* NiPt4Cu (P4/mmm): r2SCAN meta-GGA ρλ figure of merit along the worst transport axis 9.85 ×10⁻¹⁶ Ω m², current spin polarisation P 18 %
* La4Sb2N (I4/mmm): r²SCAN+rVV10 shortest La–N distance 2.45 angstrom, shortest La–Sb distance 3.28 angstrom
* LaMgPt2Zn2 (P-3m1): r2SCAN meta-GGA shortest Pt–Zn distance 2.55 angstrom, shortest Mg–Zn distance 2.83 angstrom, shortest La–Pt distance 3.23 angstrom
* Zr2NbCu (P4/mmm): r2SCAN meta-GGA enthalpy of formation 0.0 eV atom⁻¹